ωB97M(2)//PBE0-D3(BJ) gives the gas-phase reaction BH2(OtBu) → BH2 + OtBu (remark: not checked against measurements) a bond dissociation enthalpy at 298 K of 592.0 kJ/mol.

HSE06 on r²SCAN geometries gives an O atom (neighbours Ga at 1.84 Å (which has 3 O), Zn at 2.00 Å (4 O), In at 2.40 Å (5 O), In at 2.46 Å (6 O); 2.54 Å from the defect) at an O vacancy (charge +1; the missing O was bonded to 1 Ga and 3 Zn; nearest metals Ga at 1.8 Å, Zn at 1.9 Å, Zn at 2.4 Å, Zn at 2.4 Å and Zn at 3.3 Å) in amorphous In-Ga-Zn oxide (In:Ga:Zn = 2:1:3) (remark: a learned potential made the glass; it may ionize in a larger cell; this form is never the stable one in HSE06) a net s spin on the atom (in its PAW sphere) of 0.005 electrons and a net p spin on the atom (in its PAW sphere) of 0.051 electrons.

HSE gives a carbon dopant on a silicon site complexed with a fluorine dopant on an oxygen site in α-quartz silica (charge 0, spin 1/2, about C1 symmetry, nucleus: Si with 4 O at 1.61 to 1.64 Å, 2.66 Å from the atom with the most spin) (remark: the isotropic part lacks core polarization) a principal ²⁹Si hyperfine value (smallest in size) of -4.60 MHz, a principal ²⁹Si hyperfine value (middle in size) of -4.82 MHz and a principal ²⁹Si hyperfine value (largest in size) of -9.40 MHz.

ωB97M-V//ωB97X-D3(BJ) gives the gas-phase fragmentation reaction [YCl3(PH3)]⁺ → [PH3]⁺ + YCl3 (remark: not checked against measurements) a dissociation energy at 0 K of 0.89 eV.

r²SCAN gives an In atom (bonded to 5 O; to 6 O without the defect; 2.45 Å from the defect) at an O vacancy holding one H (charge +1; as H on metal; the missing O was bonded to 3 In and 1 Ga; nearest metals Ga at 1.9 Å, In at 2.5 Å, In at 2.5 Å, In at 2.6 Å and Ga at 3.3 Å) in amorphous InGaZnO4 with a low mass density of 5.53 g cm⁻³ (remark: not checked against measurements; a learned potential made the glass; without the cell's charged background, about 0.2 eV higher per unit of positive charge; with the core hole its sign may differ) an initial-state In 1s binding-energy shift (relative to its element's mean in the defect-free film) of 0.20 eV and an initial-state In 1s binding-energy shift (relative to the same atom without the defect) of 0.29 eV.

one-shot HSE06 on r²SCAN+rVV10 orbitals and geometries gives a free-standing (110) film of 6 cation layers cut from tetragonal (P42/nmc) ZrO2 (indexed on a 3.6 × 3.6 × 5.2 Å cell, at -3% biaxial strain, bare) (remark: not checked against measurements; it may have no barrier to the lower form; only metastable) a surface energy (mean of both faces, relative to the equally strained crystal) of 1.56 J/m2 and an energy relative to the bulk monoclinic (P21/c) phase without strain of 580.8 meV per cation.

rev-vdW-DF2//r²SCAN+rVV10 gives the rearranged, fluorinated (-111) surface of monoclinic HfO2 with fluorine on it, after exchange of 0.8 oxygen atoms per square nanometer for 2 F each (periodic surface cell, 1.31 nm² in area) (remark: a rebuilt layer, which a real surface needn't reach) a shift of the vacuum level from the unmodified surface (against the potential deep in the slab) of 0.44 eV.

ωB97M-V//ωB97X-D3(BJ) predicts that the gas-phase dissociative ionization e⁻ + AlMe(acac) → Al(acac)⁺ + CH3 + 2 e⁻ (acac: acetylacetonato) (remark: not checked against measurements) has a thermochemical threshold energy at 0 K of 8.66 eV.

B3LYP-D4/C-PCM gives the second intermediate in Ge–O bond cleavage of GeF3-OGe(OH)3 (GeO2 cluster model) by H3PO4 in water (3 further explicit waters, etchant at 1 mol/L, associative path; at this point: adduct) a Ge-O distance (bond to the leaving group) of 1.831 Å.

GGA-PBEsol predicts that polar orthorhombic ZrO2 whose cation sites are 3.12% La and 3.12% Ga, with 1.56% of the O sites vacant to compensate (σ = 0, Zr30LaGaO63 SQS (one configuration), monodomain, direction 1 = longest axis, direction 3 = +P defined from the fluorite structure) (remark: not checked against measurements) has an elastic constant C11 of 338 GPa, an elastic constant C22 of 330 GPa, an elastic constant C33 of 327 GPa, an elastic constant C23 of 107 GPa, an elastic constant C13 of 101 GPa and an elastic constant C12 of 131 GPa.

rev-vdW-DF2 gives Ni(CH2CHCH2)(CH2CHCH) adsorbed on Ni/Si-terminated NiSi(111) a net Bader charge on the adsorbate of -1.80 e, a work function change on adsorption (one adsorbate per 1.16 nm²) of -0.85 eV and a highest harmonic wavenumber of the adsorbate of 3125 cm-1.

B2GP-PLYP-D3(BJ)//ωB97X-D3(BJ) gives the gas-phase dissociative ionization e⁻ + MoOF → MoO + F⁺ + 2 e⁻ (remark: not checked against measurements) a thermochemical threshold energy at 0 K of 23.42 eV.